Simulation summary

When GaTlIn$_2$Te$_4$ (space group I222) ((100) plane strained biaxially by -2.4%) is calculated with PBEsol, the a is 7.013 angstrom, the b-axis length is 8.091 angstrom, the unit-cell parameter c is 8.122 angstrom, the crystal density is 7.309 g/cm^3, the mean distance to the closest neighbouring atom is 2.868 angstrom and the shortest In nearest-neighbour distance is 2.812 angstrom.

When Rb4Ca3CdCl12 (space group Im-3m) is calculated with LDA, the a is 10.38 angstrom, the crystal density is 2.973 g/cm^3, the mean distance to the closest neighbouring atom is 2.796 angstrom, the shortest Cd nearest-neighbour distance is 2.557 angstrom and the maximum distance from Cd to its first-shell neighbors is 2.557 angstrom.